Calculated properties

formula; system; functional; remark; initial-state O 1s binding-energy shift (relative to its element's mean in the defect-free film) [eV]; initial-state O 1s binding-energy shift (relative to the same atom without the defect) [eV]
non-crystalline InGaZnO₄; "O atom (bonded to 1 In, 2 Ga and 1 Zn; 2.75 Å from the defect) at an O vacancy holding one H (charge -1; as H on metal; the missing O was bonded to 1 In, 1 Ga and 1 Zn; nearest metals In at 1.5 Å, Ga at 1.6 Å, Ga at 2.6 Å, Ga at 3.5 Å and Ga at 3.6 Å)"; DFT (r2SCAN); "not checked against measurements; a learned potential made the glass; the structure isn't a minimum in HSE06; metals trap two of the electrons, and in HSE06 such forms are almost never as stable as charge +1; without the cell's charged background, about 0.2 eV higher per unit of positive charge; with the core hole its sign may differ"; 0.08; -0.15